Computed values

With rev-vdW-DF2, we obtain for an ordered monolayer of the thiol C12H23F3S (R-SH → RS* + H*, R = 12,12,12-trifluorododecyl, H* on a surface anion) on uncoated rutile-phase TiO2(110) (Γ = 3.49 molecules nm⁻², 2/cell) (remark: sensitive to the slab's thickness) a number of gauche bonds in the tails of 0 per cell, a mean number of bonds to the surface of 1 per molecule and a mean bond length from the molecule's S to the surface's Ti of 2.40 Å.
Calculations on an ordered monolayer of the sulfonic acid C18H38O3S (R-SO3H → RSO3* + ½ H2, R = octadecyl) on bare Ta(110) surface (Γ = 5.21 molecules nm⁻², 2/cell) with rev-vdW-DF2 yield a number of gauche bonds in the tails of 0 per cell, a mean number of bonds to the surface of 3 per molecule and a mean bond length from the molecule's O to the surface's Ta of 2.29 Å.
With rev-vdW-DF2, we obtain for an ordered monolayer of the alkyne C20H38 (R-C≡CH → RCC* + ½ H2, R = octadecyl) on pristine NiAl(110) (Γ = 3.46 molecules nm⁻², 2/cell) a number of gauche bonds in the tails of 0 per cell, a mean number of bonds to the surface of 4.5 per molecule, a mean bond length from the molecule's C to the surface's Ni of 2.01 Å and a mean bond length from the molecule's C to the surface's Al of 2.27 Å.
With rev-vdW-DF2, we obtain for an ordered monolayer of the alcohol C10H5F17O (R-OH → RO* + H*, R = 1H,1H,2H,2H-perfluorodecyl, H* on a surface anion) on bare wurtzite ZnO(10-10) (2.39 molecules per nm², 2 per cell) (remark: protons moved, so the layer isn't quite the equation's product) a number of gauche bonds in the tails of 0 per cell, a mean number of bonds to the surface of 1.5 per molecule and a mean bond length from the molecule's O to the surface's Zn of 2.04 Å.